Calculated properties

In2RuVO8 [P2/c] was studied in r²SCAN, where its magnetization M equals 0.00 μ_B/atom.
The (10-13) surface of Ti2Fe3Al [P63/mmc] was studied in r²SCAN, where its surface energy equals 2.47 J m-2.
Mn2Sc2O7 [Fd-3m] was studied in HSE06, where its magnetization M equals 0.55 μ_B/atom.
Within r2SCAN+rVV10, Y2Se3 [Immm] is found to have a V/N of 28.9 Å3/atom.
Within r²SCAN, Sr3AlWN5 [P21/c] is found to have a D_calc of 5.10 g/cm3, an energy above the lowest-energy combination of other phases of 191 meV/atom and a cohesive energy E_c of 5.17 eV atom⁻¹.
InMoO3 [P-1] was studied in r²SCAN, where its bulk modulus B_0 equals 189 GPa.
AgZn2InSe4 [Pc] was studied in r2SCAN+rVV10, where its heat of formation equals -0.65 eV atom⁻¹.
Cr2SnBi4 [P-1] was studied in r2SCAN+rVV10, where its heat of formation equals 0.06 eV atom⁻¹.
MoGe3P5 [P4/nmm] was studied in r2SCAN+rVV10, where its V/N equals 16.4 Å3/atom.
Within r2SCAN+rVV10, LiGeTe2 [P-1] is found to have a V/N of 28.3 Å3/atom.
Within r2SCAN+rVV10, Cu3Nb2N3S [Pca21] is found to have a heat of formation of -0.66 eV atom⁻¹.
MgCN2 [I-42d] was studied in r2SCAN, of the electrons alone, at long wavelengths, where its refractive index equals 1.667 and its Δn equals 0.325.
Within diffusion Monte Carlo on cohesion (with LDA's fixed nodes, against r2SCAN+rVV10), rhombohedral Al4C3 [R-3m] is found to have a diffusion Monte Carlo correction to the cohesive energy of -0.17 eV atom⁻¹.
Mn2PdBi2 [P3m1] was studied in r2SCAN+rVV10, where its D_calc equals 9.44 g/cm3, its energy above the lowest-energy combination of other phases equals 149 meV/atom, its cohesive energy E_c equals 3.38 eV atom⁻¹ and its electronic density of states at the Fermi level N(E_F) equals 0.32 per eV per atom.
Within r²SCAN, Sr3O2(SO4) [Cmc21] is found to have a heat of formation of -2.54 eV atom⁻¹.
NaAl(CO3)2 [R-3] was studied in r²SCAN, where its V/N equals 9.7 Å3/atom.
Within r²SCAN, GaRuO4 [Cmmm] is found to have a D_calc of 6.24 g/cm3, an energy above the lowest-energy combination of other phases of 22 meV/atom, a cohesive energy E_c of 4.87 eV atom⁻¹ and an electronic density of states at the Fermi level N(E_F) of 0.11 per eV per atom.
Rb2GeF6 [P4/mmm] was studied in r²SCAN, where its magnetization M equals 0.00 μ_B/atom.
ScGeIF5 [Cm] (start: HSE06) was studied in derived from G0W0 from HSE06, where its ΔE_g (G₀W₀ − HSE06) equals 1.98 eV.
Within r²SCAN, Nb4Mn6AuGa [P-3m1] is found to have a bulk modulus B_0 of 127 GPa.
the (1 1 0) Cs2S surface [Fm-3m] was studied in r²SCAN, where its surface energy equals 0.20 J m-2.
Within r2SCAN+U, Na4Fe3OsO12 [P-1] is found to have a heat of formation of -1.44 eV atom⁻¹.
Within r²SCAN, the (201) surface of ZrFe3Co8Al4 [P4/mmm] is found to have a surface energy of 2.53 J m-2.
YRuVO6 [P-1] was studied in r²SCAN, where its V/N equals 12.6 Å3/atom.
Au3SeF [Pmma] was studied in r2SCAN+rVV10, where its heat of formation equals -0.15 eV atom⁻¹.
the (1 0 -1) GaAl2V3O12 surface [C2] was studied in r²SCAN, where its surface energy equals 0.88 J m-2.
Within HSE06 with spin-orbit coupling, Pb2SbBr [R-3m] is found to have a HSE06 band gap reduction due to spin-orbit coupling of 0.09 eV and an E_g (HSE06, no SOC) of 0.09 eV.
Within r2SCAN+rVV10, BaSn2S2 [P-3m1] is found to have a heat of formation of -1.13 eV atom⁻¹.
Within r2SCAN+U, CuAuCrO5 [Pbcm] (remark: the magnetic order is undecided) is found to have a magnetization M of 0.00 μ_B/atom.
Within r²SCAN, Fe3Co4Ge [P4/mmm] is found to have a D_calc of 8.56 g/cm3, an energy above the lowest-energy combination of other phases of 6 meV/atom, a cohesive energy E_c of 4.80 eV atom⁻¹ and an electronic density of states at the Fermi level N(E_F) of 0.24 per eV per atom.
SrLa [Pm-3m] was studied in r²SCAN, where its V/N equals 45.4 Å3/atom.
Ca2FeGeO6 [P21/c] was studied in r²SCAN, where its site magnetic moment (max.) equals 3.10 μB, its J_s equals 0.00 T and its energetic preference for ferromagnetism over the lowest-lying alternative ordering equals -18 meV per magnetic atom.